We ran r2SCAN on melt-quenched amorphous Si79N11H10 (at.%, mass density 2.235 g cm⁻³) (remark: a learned potential made the glass) and found that its εs is 14.7.

We ran r2SCAN on melt-quenched amorphous Al0.6Sr0.26B0.14O1.27N0.067 (remark: a learned potential made the glass) and found that its εs is 9.44.

When melt-quenched amorphous Ga30Ge25Te12Se33 is calculated with r2SCAN with HSE06's shift (remark: a learned potential made the glass), the refractive index n at λ = 1550 nm is 3.439.

When melt-quenched amorphous (SiO2)0.84(SrO)0.16 is calculated with r2SCAN (remark: a learned potential made the glass), the ΔEf is -2.968 eV per atom.

We ran r2SCAN+rVV10 on melt-quenched amorphous (In2O3)0.456(HfO2)0.4(Al2O3)0.144 (remark: a learned potential made the glass) and found that its density (d) is 6.912 g/cc, its E is 115 GPa, its cation coordination number (mean) is 5.53, its mean bond distance is 2.084 angstrom and its energy of formation is -2.56 eV per atom.

When melt-quenched amorphous Si47Te27Se26 is calculated with r2SCAN+rVV10 (remark: a learned potential made the glass), the density (d) is 3.729 g/cc, the E is 27.0 GPa, the CN_avg is 2.94, the mean bond distance is 2.405 angstrom and the energy of formation is -0.109 eV per atom.

We ran r2SCAN with HSE06's shift on amorphous Zn58Sn31Mg11 oxide (remark: a learned potential made the glass) and found that its refractive index n at λ = 633 nm is 2.042.

We ran r2SCAN+rVV10 on melt-quenched amorphous Hf0.35Zr0.29Al0.2Si0.16O1.157N0.496 (remark: a learned potential made the glass) and found that its density (d) is 6.293 g/cc, its E is 144 GPa, its cation coordination number (mean) is 5.39, its mean bond distance is 2.032 angstrom and its energy of formation is -2.85 eV per atom.

When melt-quenched amorphous (SiO2)0.78(CaO)0.22 is calculated with r2SCAN (remark: a learned potential made the glass), the εs is 5.65.

We ran r2SCAN on melt-quenched amorphous Si0.55Y0.28Al0.17O1.041N0.49 (remark: a learned potential made the glass) and found that its εs is 10.3.

When melt-quenched amorphous Si0.6Ca0.32Y0.08O0.704N0.624 is calculated with r2SCAN+rVV10 (remark: a learned potential made the glass), the density (d) is 3.100 g/cc, the E is 115 GPa, the cation coordination number (mean) is 4.85, the mean bond distance is 2.066 angstrom and the energy of formation is -2.29 eV per atom.

We ran r2SCAN on melt-quenched amorphous (Ta2O5)0.426(Ga2O3)0.213(ZnO)0.361 (remark: a learned potential made the glass) and found that its εs is 16.6.

We ran r2SCAN on melt-quenched amorphous Si37N34H29 (at.%, mass density 2.327 g cm⁻³) (remark: a learned potential made the glass) and found that its εs is 6.76.

We ran r2SCAN+rVV10 on amorphous Si68P16Ti16 oxide (remark: a learned potential made the glass) and found that its density (d) is 2.400 g/cc, its E is 64.0 GPa, its cation coordination number (mean) is 4.12, its mean bond distance is 1.650 angstrom and its energy of formation is -2.88 eV per atom.

When melt-quenched amorphous (ZnO)0.454(Al2O3)0.22(In2O3)0.199(SnO2)0.128 is calculated with r2SCAN with HSE06's shift (remark: a learned potential made the glass), the refractive index n at λ = 633 nm is 1.915.

We ran r2SCAN on melt-quenched amorphous (ZrO2)0.925(Al2O3)0.043(La2O3)0.032 (remark: a learned potential made the glass) and found that its εs is 23.6.

We ran r2SCAN+rVV10 on melt-quenched amorphous (SiO2)0.742(B2O3)0.151(Al2O3)0.107 (remark: a learned potential made the glass) and found that its density (d) is 2.163 g/cc, its E is 57.3 GPa, its cation coordination number (mean) is 3.77, its mean bond distance is 1.593 angstrom and its energy of formation is -2.88 eV per atom.

We ran r2SCAN on amorphous Ge23Se77 (remark: a learned potential made the glass) and found that its εs is 8.05.

When melt-quenched amorphous As5Se80S15 is calculated with r2SCAN with HSE06's shift (remark: a learned potential made the glass; this method failed a lab check: Tauc gap, between like materials), the theoretical Tauc gap energy ET is 1.46 eV.

When amorphous Pb36La14Te50 oxide is calculated with r2SCAN (remark: a learned potential made the glass), the εs is 18.1.

We ran r2SCAN+rVV10 on amorphous As16Ge15Te69 (remark: a learned potential made the glass) and found that its density (d) is 5.388 g/cc, its E is 19.5 GPa, its CN_avg is 2.53, its mean bond distance is 2.677 angstrom and its energy of formation is 0.0870 eV per atom.

When melt-quenched amorphous Ge22As13Te65 is calculated with r2SCAN with HSE06's shift (remark: a learned potential made the glass; this method failed a lab check: Tauc gap, between like materials), the theoretical Tauc gap energy ET is 0.637 eV.

When amorphous Ta54Al22Hf13Mg11 oxide is calculated with r2SCAN+rVV10 (remark: a learned potential made the glass), the density (d) is 6.730 g/cc, the E is 95.4 GPa, the cation coordination number (mean) is 5.37, the mean bond distance is 1.958 angstrom and the energy of formation is -3.14 eV per atom.

When amorphous Hf71Ta15Y14 oxide is calculated with r2SCAN with HSE06's shift (remark: a learned potential made the glass), the theoretical Tauc gap energy ET is 5.10 eV and the refractive index n at λ = 633 nm is 2.081.

When melt-quenched amorphous Si31C25H44 (at.%, mass density 2.086 g cm⁻³) is calculated with r2SCAN with HSE06's shift (remark: a learned potential made the glass; this method failed a lab check: refractive index), the refractive index n at λ = 633 nm is 2.209.

We ran r2SCAN with HSE06's shift on melt-quenched amorphous (SnO2)0.602(Al2O3)0.136(SiO2)0.261 (remark: a learned potential made the glass) and found that its theoretical Tauc gap energy ET is 3.22 eV and its refractive index n at λ = 633 nm is 1.831.

We ran r2SCAN with HSE06's shift on melt-quenched amorphous In7Ge25Se68 (remark: a learned potential made the glass; this method failed a lab check: Tauc gap, between like materials) and found that its theoretical Tauc gap energy ET is 1.55 eV.

We ran r2SCAN+rVV10 on melt-quenched amorphous Al0.59Si0.41O0.817N0.592 (remark: a learned potential made the glass) and found that its density (d) is 3.003 g/cc, its E is 180 GPa, its cation coordination number (mean) is 4.22, its mean bond distance is 1.787 angstrom and its energy of formation is -2.25 eV per atom.

We ran r2SCAN+rVV10 on amorphous Ta47Y30Hf23 oxide (remark: a learned potential made the glass) and found that its density (d) is 7.672 g/cc, its E is 113 GPa, its cation coordination number (mean) is 6.31, its mean bond distance is 2.119 angstrom and its energy of formation is -3.45 eV per atom.

We ran HSE06 on melt-quenched amorphous Ge18Si10As30Te34.4Se7.6 (remark: a learned potential made the glass) and found that its theoretical gap without tail states is 1.59 eV.

We ran r2SCAN+rVV10 on melt-quenched amorphous Si0.53Ca0.47O1.19N0.227 (remark: a learned potential made the glass) and found that its density (d) is 2.883 g/cc, its E is 92.4 GPa, its cation coordination number (mean) is 4.98, its mean bond distance is 2.080 angstrom and its energy of formation is -2.89 eV per atom.

When amorphous Al48Hf42Si5Zr5 oxynitride with 33% N is calculated with r2SCAN with HSE06's shift (remark: a learned potential made the glass), the theoretical Tauc gap energy ET is 3.93 eV and the refractive index n at λ = 633 nm is 2.098.